Crystal & Case & Functional & Remark & Result \\
\hline
Si(110), with one H on each top Si atom & etch step F2(g) → F (on a further H) + F (on a further Si), with the surface's Si-H parted, which frees HF (the first reaction of F2 near the Si-H end group's bond of (*Si)(*SiH)2SiH), 1.25 nm² cell & r²SCAN+rVV10 & - & ZPE correction to ΔE$_{rxn}$ (product relative to separated reactants) 0.06 eV \\
bixbyite-structure In$_{2}$O$_{3}$(111) fluorinated to 3.4 F per nm² & ligand transfer F* + Al(CH3)3 → CH3* + AlF(CH3)2, which hands CH3 to a top In atom (originally bonded to 3 O and 3 F; already with 2 CH3 in place of as many F; already 2.7 Å from its original site), 1.78 nm² surface cell & r²SCAN+rVV10 & other bonds change too & change in zero-point energy from the separated reactants to the separated products 0.03 eV \\